Simulation summary

[LAK on r²SCAN geometries] amorphous In-Ga-Zn oxide (In:Ga:Zn = 1:3:6), Zn atom (with a share of the trapped electrons; neighbours O at 1.97, 2.08 and 2.19 Å; nearest metal Ga at 2.56 Å; 1.3 Å from the defect) at an O vacancy (charge 0; the missing O was bonded to 1 Ga and 2 Zn; nearest metals Zn at 1.3 Å, Ga at 1.6 Å, Ga at 2.8 Å, Zn at 2.9 Å and Zn at 3.4 Å) (remark: such values missed their lab check; a learned potential made the glass): ⁶⁷Zn quadrupolar coupling constant C_Q = -23.0 MHz, EFG asymmetry parameter η = 0.59
[r2SCAN meta-GGA] interstitial zinc near the interface between amorphous SiO₂ and amorphous InGaZnO₄ in model 2, site in a-SiO₂ at 0.7 Å from interface no. 1, coordinated by 4 O in the +2 state and by 4 O in the 0 state (remark: one site in one model; includes a wider rearrangement of the stack; the same calculation in HSE06 missed its lab check): effective correlation energy U_eff at charge state +1 = -1.32 eV
[rev-vdW-DF2 with HSE06 band edges] alpha-gallium(III) oxide (R-3c), C on the O site (C_O), atoms exchanged with reservoirs of the pure elements (remark: an unsure finite-size correction; not checked against measurements): formation energy with the Fermi level at midgap = 6.35 eV, defect charge state q (EF at midgap) = 4 e
[DLPNO-CCSD(T)/CBS//B3LYP-D4 plus ωB97M-V/SMD solvation] Si-H bond breaking of SiH₂(CH₃)-H, modeling H-rich SiC or SiCO, by HF₂⁻ in aqueous medium, 3 additional explicit water molecules, 1 M etchant, associative mechanism (remark: this method missed its lab check): ΔG(separated reactants → reactant complex) at 25 °C = 30.4 kJ mol⁻¹, free energy of the Si–F bond-forming transition state TS1 relative to the isolated reactants at 25 °C = 87.7 kJ mol⁻¹, ΔGIM relative to the sum of the isolated reactants (adduct intermediate, T = 25 °C) = 80.8 kJ mol⁻¹, Gibbs free energy change from the separated reactants to the product complex at 25 °C = -56.3 kJ mol⁻¹
[r2SCAN meta-GGA] SiC (P63mc), Sc on Si's site at the C core of the basal 90° Shockley partial, 4H polytype, Burgers vector 1/3⟨1-100⟩, line along ⟨11-20⟩, glide plane (0001), core structure: glide set, with the single-period reconstruction, one defect per 12.3 Å of line (remark: not checked against measurements): (0/-1) transition level above the bulk valence band maximum for the defect at the dislocation core = 0.98 eV, (0/-1) transition level above the bulk valence band maximum for the defect in bulk material = 0.23 eV
[binary-encounter-Bethe (BEB) theory on G0W0 levels//ωB97X-D3(BJ)] gaseous HfF4(C2H4), name: (ethylene)tetrafluorohafnium (remark: not checked against measurements): σ_ion (total, electron impact, 100 eV) = 13.2 Å², σ_ion (total, electron impact, 200 eV) = 11.7 Å², σ_ion (total, electron impact, 500 eV) = 7.46 Å², σ_ion (total, electron impact, 1000 eV) = 4.69 Å²
[DD-PBE0 on HSE06 geometries] hexagonal boron nitride, Si on the B site next to Al on the B site (Si_B–Al_B), at the measured lattice, charge 0, spin 1/2, about C1 symmetry, nucleus: N with 2 B at 1.43 to 1.44 Å and 1 Si at 1.71 Å, 1.71 Å from the atom with the most spin: ¹⁴N isotropic hyperfine coupling constant = 18.5 MHz, nitrogen-14 anisotropic hyperfine parameter (A∥ − a)/2 = 2.88 MHz, ¹⁴N nuclear quadrupole coupling constant = -1.02 MHz, Voronoi spin population of the atom = 0.054 electrons
[r²SCAN+rVV10 with HSE06 band edges] Al4Sb3As (P-43m), Li on Al's site, an ordered alloy (remark: spin-orbit coupling matters here, and is left out): transition level ε(−/2−) measured from the VBM = 0.61 eV, transition level ε(−/2−) measured down from the CBM = 0.81 eV
[HISS] single silicon vacancy near the boundary between SiO₂ and (110) Si₀.₇₅Ge₀.₂₅ epitaxially strained to Si, 0.8 angstroms inside the Si₀.₇₅Ge₀.₂₅ from interface 2, at a site with 1 O and 3 Si bonds (remark: one site in one model; includes a wider rearrangement of the stack; not converged with the cell's size; the same calculation in HSE06 missed its lab check): effective correlation energy U_eff at charge state -1 = 0.77 eV
[LAK on r²SCAN geometries] amorphous phase of In-Ga-Zn-O with 5:1:6 cation stoichiometry, O atom (bonded to 2 In and 2 Zn; 3.31 Å from the defect) at an O vacancy holding two H (charge +2; as one H on metal and a hydroxyl; the missing O was bonded to 2 In and 1 Ga; nearest metals Ga at 1.8 Å, In at 2.3 Å, In at 2.4 Å, Zn at 3.4 Å and Zn at 3.7 Å) (remark: such values missed their lab check; a learned potential made the glass): ¹⁷O QCC (C_Q) = -2.97 MHz
[r2SCAN meta-GGA] amorphous phase of In-Ga-Zn-O with 1:1:2 cation stoichiometry, In atom (bonded to 6 O; 3.74 Å from the defect) at an O vacancy (charge 0; the missing O was bonded to 1 In, 1 Ga and 2 Zn; nearest metals Zn at 1.8 Å, In at 1.9 Å, Zn at 1.9 Å, Ga at 2.5 Å and Zn at 3.4 Å) (remark: not checked against measurements; a learned potential made the glass; with the core hole its sign may differ): initial-state contribution to the In 1s binding energy shift from the average over In atoms in the defect-free film = -0.07 eV, In 1s binding energy shift in the initial-state approximation, relative to the same atom without the defect = 0.09 eV
[ωB97M-V//ωB97X-D3(BJ)] gas-phase dissociative ionization e⁻ + AsMe2(OSiMe3) → AsMe(OSiMe3) + CH3⁺ + 2 e⁻ (remark: not checked against measurements): thermodynamic threshold energy at 0 K = 12.46 eV
[optB88-vdW//rev-vdW-DF2] O-loss step HCO* → CH* + O* on the ScSi(010) slab (Sc/Si-terminated, bulk cell edges c < a < b) (remark: not checked against measurements): reaction energy relative to isolated adsorbed species, without coadsorbate interactions = -0.99 eV
[LAK on r²SCAN geometries] amorphous In-Ga oxide (In:Ga = 2:1), Ga atom (bonded to 4 O; 3.90 Å from the defect) at interstitial H (charge -1; as a hydroxyl; nearest metals Ga at 2.4 Å, In at 2.6 Å, Ga at 2.8 Å, In at 3.0 Å and In at 3.1 Å) (remark: such values missed their lab check; a learned potential made the glass; metals trap two of the electrons, and in HSE06 such forms are almost never as stable as charge +1): ⁷¹Ga NMR quadrupolar coupling parameter C_Q = -15.0 MHz
[RPBE on rescaled PBEsol geometries] Cu (Fm-3m), adsorbed atomic B on the (111) surface, unreconstructed, with the A step (close-packed, with a square microfacet), on the vicinal (557) surface with terraces 12.4 Å wide, one B per 7.6 Å of step, with B in the terrace's middle, bonded to 4 Cu of the terrace (remark: not checked against measurements): E − E(most stable terrace site) = 0.00 eV
[r²SCAN+rVV10] Ge(001)-2x1:Cl, reaction GeH4(g) + Cl* → GeH3* + HCl(g) (exchange with a surface group; the two bonds swap partners) at a surface Ge atom, surface supercell of 2.56 nm² (remark: not checked against measurements): ΔE_ads before reaction (negative if bound) = -0.12 eV, energy of the separated products relative to the separated reactants = 0.02 eV, energy of the adsorbed products relative to the separated reactants, before desorption = -0.11 eV, product desorption energy = 0.13 eV
[r²SCAN+rVV10] short-circuited Ru(0001)/wurtzite AlN(0001)/Ru(0001) capacitor, 8 cation planes thick, hcp Ru strained to fit the film, abrupt single-domain model, with 1/3 N removed for each outermost cation at its top interface, polarized away from the top interface (remark: not checked against measurements; sensitive to the k-mesh in the reference capacitor): n-type Schottky barrier shift at the top interface with respect to the stoichiometric case = -0.65 eV
[ωB97M-V//ωB97X-D3(BJ)] gas-phase metathesis of Nb(CH₃O)₅ with SiH₃N(CH₃)₂ to form Nb(N(CH₃)₂)(CH₃O)₄ and SiH₃OCH₃: quantum tunnelling correction factor at 100 °C from the Eckart model for the highest transition state = 1, quantum tunnelling correction factor at 200 °C from the Eckart model for the highest transition state = 1, quantum tunnelling correction factor at 300 °C from the Eckart model for the highest transition state = 1, quantum tunnelling correction factor at 400 °C from the Eckart model for the highest transition state = 1
[PBEsol ΔSCF on r²SCAN geometries] amorphous Ta₂O₅ film with TiN(001) top and bottom electrodes and 5.2 × 10¹⁴ cm⁻² of extra oxygen, Ti atom (bonded to 1 O at 1.80 Å and 4 N at 1.98 to 2.28 Å; 2.3 Å from the defect's centre; in the electrode's outer plane) at an N vacancy (in the electrode's outer plane) in a stack (remark: atoms' shifts narrowly missed their lab check; one small model of the interface): ΔEB(Ti 2p) relative to the same atom in the defect-free system = -0.27 eV, contribution of initial-state effects to the titanium 2p XPS shift compared with the same atom without the defect = -0.31 eV, final-state term of ΔEB(Ti 2p) relative to the same atom in the defect-free model = 0.04 eV
[PBE0-D3(BJ)/SMD//B3LYP-D4] aqueous oxidation of the Ge-Ge bond of GeH3-GeH3 (a cluster model of germanium) by H2O2 with HCl, 1 mol dm⁻³ preassociated etchant, 3 further water molecules treated explicitly, oxidation in one elementary step (remark: this method missed its lab check; the change with temperature is unreliable; ωB97M-V's barriers for Ge and SiGe are far above those from measured etch rates): log₁₀(k_TST/s⁻¹) per bond (80 °C, [preassociated etchant] = 1 M) = -8.4
[HISS] interstitial H in amorphous In-Si-Zn-O with an In:Si:Zn atomic ratio of 3:1:2, site average (remark: a learned potential made the glass; leaves out levels buried in the valence band, so may be too shallow): occupied H single-particle level referenced to the conduction band edge, charge -1 = -2.86 eV
[DD-PBE0 on HSE06 geometries] cubic carbon (Fd-3m), substitutional O next to substitutional Mg (O_C–Mg_C), charge -1, spin 1/2, about Cs symmetry, nucleus: C with 4 C at 1.48 to 1.55 Å, 1.48 Å from the atom with the most spin, mean of 2 alike: isotropic ¹³C hyperfine coupling constant = -24.9 MHz, ¹³C anisotropic hyperfine parameter b (A∥ = a + 2b) = 1.35 MHz, Voronoi spin population of the atom = 0.001 electrons
[optB88-vdW//rev-vdW-DF2] the reaction SiH2I2* → SiHI2* + H* on Si-terminated tetragonal WSi2(112) precovered with 14.5 Si per nm², 1.24 nm² cell (remark: not checked against measurements; the surface itself rearranges; the layer rearranges into a lower form than its reference; an adsorbed state may be short-lived; the search may have missed a lower arrangement of the layer): reaction energy relative to isolated adsorbed species, without coadsorbate interactions = -1.39 eV
[r²SCAN on HSE06 geometries] silicon-I, substitutional Zn next to substitutional Pt (Zn_Si–Pt_Si), charge -1, spin 1/2, about Cs symmetry, nucleus: Pt with 3 Si at 2.32 to 2.34 Å and 1 Zn at 2.54 Å, part of the defect and with the most spin (remark: transition-metal guests' couplings missed their lab check; sensitive to the k-mesh; much of the isotropic part may be the PAW potential's error; rough, as it's sensitive to the k-mesh; the orbital term is left out, and may be large; in a test radical the isotropic part was over 25% off the all-electron value): isotropic ¹⁹⁵Pt hyperfine coupling constant A_iso = -375 MHz
[r2SCAN meta-GGA] amorphous oxide of Ga and Zn in the atomic ratio 1:1, O atom (bonded to 2 Ga and 1 Zn; 3.20 Å from the defect) at interstitial H (charge -1; as a hydroxyl; nearest metals Zn at 2.5 Å, Ga at 2.5 Å, Zn at 2.5 Å, Ga at 2.6 Å and Ga at 3.0 Å) (remark: not checked against measurements; a learned potential made the glass; metals trap two of the electrons; includes a lasting rearrangement of the glass; without the cell's charged background, about 0.2 eV higher per unit of positive charge; with the core hole its sign may differ): initial-state contribution to the O 1s binding energy shift from the average over O atoms in the defect-free film = 0.06 eV, O 1s binding energy shift in the initial-state approximation, relative to the same atom without the defect = 0.17 eV
[r²SCAN+rVV10] Hf₀.₅Zr₀.₅O₂ in the centrosymmetric orthorhombic Pbcn structure with lanthanum substituting for 6.25% of the cations and chlorine for 3.12% of the anions, stress-free, Hf₁₅Zr₁₅La₂O₆₂Cl₂ SQS supercell, one configuration: volume per cation = 37.20 Å³
[r²SCAN on HSE06 geometries] rutile germania (P4₂/mnm), Al on the Ge site next to Al on the Ge site (Al_Ge–Al_Ge), charge -1, spin 1/2, about Cs symmetry, nucleus: O with 3 Ge at 1.89 to 1.90 Å, 2.66 Å from the atom with the most spin, mean of 2 alike (remark: in a test radical the isotropic part was over 25% off the all-electron value): isotropic hyperfine parameter a for ¹⁷O = -2.96 MHz, A_dip(¹⁷O) (A∥ = A_iso + 2A_dip) = -5.02 MHz
[HSE06 hybrid DFT] beta-silicon nitride (P6₃/m), P on the Si site next to Ge on the Si site (P_Si–Ge_Si), global-minimum configuration found for each charge state (remark: not checked against measurements): change in defect formation energy at -1.5% volumetric strain under hydrostatic deformation, charge state -1, Fermi level at the VBM = 138 meV, change in defect formation energy at +1.5% volumetric strain under hydrostatic deformation, charge state -1, Fermi level at the VBM = -148 meV, formation energy at -2% (001) biaxial strain relative to the unstrained crystal, charge state -1, Fermi level at the valence band maximum = 471 meV, formation energy at +2% (001) biaxial strain relative to the unstrained crystal, charge state -1, Fermi level at the valence band maximum = -576 meV, formation enthalpy change of the defect in charge state -1 with uniaxial loading along [100] to -1% strain, preferred orientation, Fermi energy at the valence-band edge = 24 meV, formation enthalpy change of the defect in charge state -1 with uniaxial loading along [100] to +1% strain, preferred orientation, Fermi energy at the valence-band edge = -111 meV
[r²SCAN+rVV10 on rev-vdW-DF2 geometries] pristine m-ZrO₂(001), ordered monolayer of C6H6O (R-OH → RO* + H*, R = phenyl, H* on a surface anion), 3.73 molecules/nm², 1 per cell (remark: this kind of calculation missed its lab check; such changes were mostly too negative; the surface may rebuild to a lower form): change in work function after coating, taken as the vacuum-level step with band bending neglected = -0.68 eV
[r²SCAN+rVV10] α-cristobalite SiO2(101) with 4.9 single silanols per nm², reaction O-Zr(NEtMe)3* + H2S → O-Zr(NEtMe)2(SH)* + HNEtMe (co-reactant's ligand exchange; following O-H* + Zr(NEtMe)4 → O-Zr(NEtMe)3* + HNEtMe; the grafted Zr is bonded to one O and one OH of the surface), 1.63 nm² cell: change in outward dipole moment per cell from the pre-reaction to the post-reaction surface (any gaseous product removed) = -0.24 e Å
[transition-state theory with Eckart tunneling on ωB97M-V//ωB97X-D3(BJ)] the gas-phase ligand exchange Si(OCH3)4 + SiH3N(CH3)2 → Si(N(CH3)2)(OCH3)3 + SiH3OCH3 (remark: not checked against measurements): log10 of the high-pressure-limit rate constant (cm³ molecule⁻¹ s⁻¹) at 100 °C = -23.4, log10 of the high-pressure-limit rate constant (cm³ molecule⁻¹ s⁻¹) at 200 °C = -22.1, log10 of the high-pressure-limit rate constant (cm³ molecule⁻¹ s⁻¹) at 300 °C = -21.2, log10 of the high-pressure-limit rate constant (cm³ molecule⁻¹ s⁻¹) at 400 °C = -20.5
[RPBE//rev-vdW-DF2] reaction Ru(cymene)(chd)* → Ru(cyclo[CH2CHCHCHCHCH])(cymene)* + H* on Ru(0001) precovered with 5.0 O per nm², 1.59 nm² cell, chd: 1,3-cyclohexadiene, cymene: p-cymene: transition-state energy relative to that on the clean surface, both referenced to the gas phase = 0.45 eV